Calculations on AlIn(1 0 1) surface (P4/mmm, no. 123) (5.1 Å film) with DFT-LDA yield a calculated band gap of 0.0 eV.
Calculations on a V_{Cu}^0 center in Al2CuIr (Cmme, no. 67) (32-atom cell, from the pure elements) with r2SCAN+SOC (remark: doubtful: it includes the strain energy of another functional's geometry) yield a defect formation energy of 0.7 eV.
Calculations on Cu2SSnTe3Zn (P1, no. 1) with PET-OMat-S (machine-learned potential) yield an energy of formation of -0.3 eV per atom.
With WC, we obtain for the (11-20) surface of YSi2 (P6/mmm) (8.1 Å film) (remark: doubtful) a density of states within about 0.2 eV of the Fermi level of 0.299 states/eV per atom.
With DFT (PBE), we obtain for a V_{As}^0 center in Al4AsP3 (R3m, no. 160) (32-atom cell) a largest spin moment on one atom of 0.047 μB.
Calculations on Pb4STe3 (Pm-3m, no. 221) with DFT-LDA yield a volume of 31 Å³ per atom.
Calculations on a neutral B interstitial in ZrSiTe (P4/nmm) (24-atom cell) with DFT (PBEsol) yield a largest shift of a host atom of 0.165 Å.
With MACE-MPA-0 (machine-learned potential), we obtain for the (11-20) surface of HgInAlO4 (R3m) (6.7 Å film) a surface energy of 0.6 J/m².
Calculations on MgSe2Zn(11-20) surface (R3m, no. 160) (12.2 Å film) with GLLB-SC yield a calculated band gap of 3.8 eV.
With PBE+D3(BJ), we obtain for a nanosheet of SSb2SeTe (Pm, no. 6) (3 layers) (remark: doubtful) an electron affinity of 4.4 eV.
With optB88-vdW, we obtain for a (110) film of YPtCd (about 8 Å thick, with Zn for the outermost Cd) a density of states within about 0.2 eV of the Fermi level of 0.603 states/eV per atom.
Calculations on a F_{i}^0 center in Se4SnTa (P-3m1, no. 164) (24-atom cell) with r2SCAN+D3(BJ) yield a largest shift of a host atom of 0.474 Å.
Calculations on a V_{O}^0 center (site 4 of 6) in La2LuO6Sc (Pm, no. 6) (30-atom cell, from the pure elements) with DFT (PBE) (remark: doubtful: it includes the strain energy of another functional's geometry) yield a defect formation energy of 6.3 eV.
With RPBE+SOC, we obtain for a nanosheet of Se4SnTi a work function of 5.6 eV.
With DFT (PBEsol), we obtain for AuO2Sc (P63/mmc, no. 194) a volume of 14 Å³ per atom.
With DFT (PBE), we obtain for a neutral N vacancy (site 5 of 16) in Si9Ge3N16 (P1) (28-atom cell) a mean outward shift of the defect site's first shell of neighbours of -0.082 Å and a largest shift of a host atom of 0.127 Å.